First-principles data

HISS run on fluorine substituting for oxygen in amorphous gallium zinc oxide with Ga:Zn = 1:5, former O site (4 × Zn, originally 1.90, 1.95, 1.99, 2.06 Å), EF at CB edge, vs. 1/2 F₂ and 1/2 O₂ (remark: a learned potential made the glass; not checked against measurements; one site in one model; includes a lasting rearrangement of the glass) finished: energy required to form the defect in charge state -1 = 0.19 eV
DD-PBE0 run on peroxide defect formed by hole self-trapping (charge state +2) in a-InGaZnO₄ (cooling rate 3 K/ps), on atoms within a few Å of an O site at the top of the valence band, originally bonded to Ga at 1.86 Å, Zn at 2.01 Å, Ga at 2.08 Å, Zn at 2.16 Å, Fermi level at the conduction band minimum, against the perfect film (remark: a learned potential made the glass; not checked against measurements, and a related check on crystals missed; one site in one model; includes a lasting rearrangement of the glass) finished: energy required to form the defect in charge state +2 = 4.34 eV